Task: estimate the r2SCAN meta-GGA result for MnFe4Ga (P3m1).
Answer: average energy of a set of vacancies 0.88 eV

Q: What does r2SCAN meta-GGA give for the Os1 Ti3 Zr2(12-32) surface (R-3m, rhombohedral)?
A: The E_vac − E_F is 3.51 eV.

Q: What does the study of doping limits (r2SCAN+rVV10, against HSE06's band edges) give for Te3 Y2 (Fddd, orthorhombic)?
A: The n-type doping limit below the conduction band minimum is -0.93 eV, the E_pin(p-type) − E_VBM is 0.16 eV and the lower of the n-type and p-type doping limits is -0.93 eV.

Task: estimate the HSE06 hybrid DFT result for As1 Bi3 Te6 (R3m, rhombohedral).
Answer: calculated energy gap 0.65 eV

Q: What does r2SCAN meta-GGA give for the Ga2 Hf2 Tc1(310) surface (P4/mbm, tetragonal)?
A: The surface energy is 2.16 J/m^2.

Q: What does r2SCAN meta-GGA give for In1 Mg4 (I4/m, tetragonal)?
A: The bulk elastic modulus is 43 GPa.

Q: What does HSE06 hybrid DFT give for Ag2 Hg1 Se4 Si1 (I-42m, tetragonal)?
A: The calculated direct band gap is 1.00 eV and the calculated SOC-corrected band gap is 0.91 eV.

Q: What does r2SCAN meta-GGA give for Fe8Ir (R-3)?
A: The net magnetization is 2.49 μB/atom.

Task: estimate the r2SCAN meta-GGA result for C3 Hf4 Sn1 (P6_3/mmc, hexagonal).
Answer: ρ 12.09 g/cm3, E_hull (compound itself excluded from the hull) 0 meV/atom, cohesive energy 7.43 eV/atom and DOS at the Fermi level 0.27 per eV per atom

Task: estimate the HSE06 hybrid DFT result for N3 Na1 Si2 (Cmc2_1, orthorhombic).
Answer: calculated direct band gap 5.92 eV

Q: What does DFT (PBEsol) give for Mg1 Ti1 (Cmme, orthorhombic)?
A: The weighted surface energy of the Wulff shape is 1.33 J/m^2, the area fraction of the dominant facet family in the Wulff shape is 26 %, the equilibrium crystal shape (ECS) flatness is 1.229, the Wulff shape elongation is 1.04, the sphericity of the equilibrium crystal shape is 0.93 and the ΔE_f (5 nm particle) is 0.241 eV/atom.

Q: What does r2SCAN meta-GGA give for Co1 Cr1 Mn1 Si1 (F-43m, cubic)?
A: The shear modulus of elasticity is 105 GPa and the tensile modulus is 260 GPa.